Simulation summary

formula & symmetry & theory & ΔH$_f$ [eV atom⁻¹] \\
\hline
V$_3$Zr$_4$N$_7$ & R3m & DFT-PBEsol & -1.53 \\